r2SCAN on r2SCAN+rVV10 geometries gives a free-standing (010) film of 6 cation layers cut from polar orthorhombic (Pca21) ZrO2 (polar axis c, with 2 HF taken up on each face per 27 Å² cell) (remark: not checked against measurements; the bare film is only metastable) a reaction energy per HF taken up by the bare film (negative if exothermic) of -2.340 eV.

r2SCAN on r2SCAN+rVV10 geometries predicts that a freestanding (001)-oriented tetragonal HfO2 (P42/nmc) thin film with a thickness of 6 cation layers (indexed on a 3.6 × 3.6 × 5.2 Å cell, with 2 × (O replaced by NH) on each face per 25 Å² cell) (remark: not checked against measurements; the bare film is only metastable; it may have no barrier to the lower form; only metastable) has a substitution energy relative to the clean slab, per O replaced by NH, with NH3 as reactant and H2O as by-product (negative if exothermic) of 1.133 eV.